Calculated properties

According to rev-vdW-DF2, an ordered monolayer of the thiol C12H26S (R-SH → RS* + H*, R = dodecyl, H* on a surface anion) on pristine anatase TiO2(101) (2.58 molecules per nm², 1 per cell) (remark: this kind of calculation missed its lab check; such tilts were far too large; protons moved, so the layer isn't quite the equation's product) has a θ_tilt of the chains (vs surface normal) of 63 °.
At the r2SCAN+rVV10 level, a C atom (bonded to 3 H and Si; one of 3 alike) of intact adsorbed SiHMe3 on HfO2 (amorphous, 6.7 surface OH per nm²) (coverage 0.84 per nm²) (remark: one small patch, and a learned potential made the glass) shows a d(C–H) of 1.09 Å, a d(C–Si) of 1.86 Å and a height relative to the topmost heavy atom of the surface before adsorption of -0.2 Å.